According to LDA, HgBe$_{3}$S$_{3}$Se (#25) has a formation energy per atom of -0.8 eV per atom.
According to r2SCAN+SOC, Ta$_{4}$C$_{3}$P (#166) has a formation energy per atom of -0.7 eV per atom.
According to r²SCAN, HfSb (Cmcm) has a formation energy per atom of -0.6 eV per atom.
When NbS2 (phase not stated) is measured, the formation enthalpy is -356 kJ/mol (298.15 K). At the optPBE-vdW level, niobium disulphide (#205) shows a formation energy per atom of -0.8 eV per atom.
At the PET-OMat-S (machine-learned potential) level, Ti$_{2}$Rh$_{4}$NiPd (#65) shows a formation energy per atom of -0.6 eV per atom.
At the r2SCAN+SOC level, Ba$_{4}$Pd$_{4}$Li$_{3}$AuZn$_{4}$ (#160) shows a formation energy per atom of -0.5 eV per atom.
At the MACE-MPA-0 (machine-learned potential) level, KYSiSe$_{2}$S$_{2}$ (#4) shows a formation energy per atom of -1.3 eV per atom.
According to LDA, TaRuPt$_{4}$ (#216) (remark: doubtful: it includes the strain energy of another functional's geometry) has a formation energy per atom of 0.1 eV per atom.
According to r2SCAN+rVV10, Nb$_{2}$Co$_{5}$NiAl$_{4}$ (#139) has a formation energy per atom of -0.4 eV per atom.
According to LAK, MgPd5Sn (P4/mmm) (remark: doubtful: it includes the strain energy of another functional's geometry) has a formation energy per atom of -0.4 eV per atom.
At the HSE level, Ca2Ru2Zn (Immm) shows a formation energy per atom of -0.1 eV per atom.
At the HSE level, Nb3MoCo3Al (P-6m2) (remark: doubtful: it includes the strain energy of another functional's geometry) shows a formation energy per atom of 0.4 eV per atom.
At the HSE level, Ga$_{5}$AlP$_{4}$Sb$_{2}$ (#156) (remark: doubtful: it includes the strain energy of another functional's geometry) shows a formation energy per atom of -0.4 eV per atom.
At the PET-OMat-S (machine-learned potential) level, Ta$_{2}$Mn$_{4}$GeSi (#123) shows a formation energy per atom of -0.3 eV per atom.
At the SevenNet-0 (machine-learned potential) level, BaHSeI (#186) shows a formation energy per atom of -1.3 eV per atom.
At the r²SCAN level, Ir$_{2}$AlInO$_{8}$ (#2) shows a formation energy per atom of -1.5 eV per atom.
At the GGA-PBEsol level, Fe$_{3}$CoPt$_{4}$ (#123) shows a formation energy per atom of -0.2 eV per atom.
At the RPA@r2SCAN level, Ta$_{5}$Mo (#164) shows a formation energy per atom of 0.0 eV per atom.
According to PET-MAD-S 1.6 (machine-learned potential), Ta$_{4}$Si$_{3}$P (#166) has a formation energy per atom of -0.2 eV per atom.
According to r²SCAN, Ti$_{3}$Ir (#225) (remark: not the ground state) has a formation energy per atom of -0.6 eV per atom.
According to rev-vdW-DF2, Sn$_{3}$PtS$_{6}$Se$_{2}$ (#156) has a formation energy per atom of -0.5 eV per atom.
At the RPA@PBEsol level, VRu$_{3}$ (#221) (remark: doubtful: it includes the strain energy of another functional's geometry) shows a formation energy per atom of -0.1 eV per atom.
At the vdW-DF3-opt1 level, ordered Ge$_{0.375}$Si$_{0.625}$ (#42) (remark: doubtful: it includes the strain energy of another functional's geometry) shows a formation energy per atom of 0.0 eV per atom.
At the SOGGA11 level, ZnMn2CrO6 (R3) (remark: doubtful: it includes the strain energy of another functional's geometry) shows a formation energy per atom of -1.3 eV per atom.
According to LDA, Co$_{3}$CuInBi (#156) (remark: doubtful: it includes the strain energy of another functional's geometry) has a formation energy per atom of 0.4 eV per atom.
According to GGA-PBEsol, HfCu$_{4}$Zn (#216) has a formation energy per atom of -0.2 eV per atom.
According to BLYP, HgZn$_{2}$SeTe$_{2}$ (#21) (remark: doubtful: it includes the strain energy of another functional's geometry) has a formation energy per atom of -0.3 eV per atom.
According to LDA, C5H7Br2N5 (Pnma) (remark: doubtful: it includes the strain energy of another functional's geometry) has a formation energy per atom of -0.4 eV per atom.
According to PET-OMat-S (machine-learned potential), CsRbRhCl$_{4}$Br$_{2}$ (#119) has a formation energy per atom of -1.3 eV per atom.
At the LDA level, SrGeF6 (R-3) (remark: doubtful: it relaxed to a cell whose proportions differ from the given one's by over 8%) shows a formation energy per atom of -3.4 eV per atom.
According to PET-OMat-S (machine-learned potential), PdPt$_{6}$Sn$_{4}$ (#156) has a formation energy per atom of -0.4 eV per atom.
At the r²SCAN level, Sc$_{2}$BiSe (#160) shows a formation energy per atom of -1.3 eV per atom.